a single Cu adatom on monolayer WS2 under 3% of biaxial tension; HSE06//r2SCAN+rVV10 (remark: the same calculation in r2SCAN+rVV10 missed its lab check on barriers); minimum activation energy for surface diffusion by hopping 0.225 eV